Computed values

We ran PET-OMat-S (machine-learned potential) on RuPdSi₂ (P2₁) and found that its lowest zone-center optical phonon frequency (negative if imaginary) is 93.35 cm-1.
When In₂GaAl₃N₆ (Cm) is calculated with PET-OMat-S (machine-learned potential), the lowest zone-center optical phonon frequency (negative if imaginary) is 95.40 cm-1.
When Ru4GeC3 (R3m) is calculated with PET-MAD-S 1.6 (machine-learned potential) (remark: doubtful: it relaxed to a cell whose proportions differ from the given one's by over 8%), the lowest zone-center optical phonon frequency (negative if imaginary) is 93.58 cm-1.
When a sheet of MoSeTe (+1.5% uniaxial strain in its plane, at right angles to a shortest lattice vector) is calculated with GGA-PBE, the lowest zone-center optical phonon frequency (negative if imaginary) is 132.3 cm-1.